First-principles data

With r2SCAN, we obtain for orthorhombic Cu₂HgIn₃ (space group #51) a net magnetization of 0.00 Bohr magnetons per atom.

Calculations on chalcopyrite ZnSnSb₂ (temperature: 300) with PET-MAD, anharmonic (SCPH), on a structure that the potential relaxed and DFT didn't yield a static ω_min in the supercell (SCPH, ML potential, T = 300 K) of 28 cm⁻¹, a lowest cell-doubling ω_static (SCPH, 300 K, MLIP) of 39 cm⁻¹, a static ω(Γ) of the lowest optical mode, if IR-active, at room temperature (SCPH, MLIP) of 54 cm⁻¹, an anharmonicity measure σ^A at room temperature (SCPH, MLIP) of 0.20, a MLIP-based SCPH lattice vibrational free energy at room temperature of -46.6 meV per atom and a SCPH stabilisation temperature with a machine-learned force field of 0.0 K.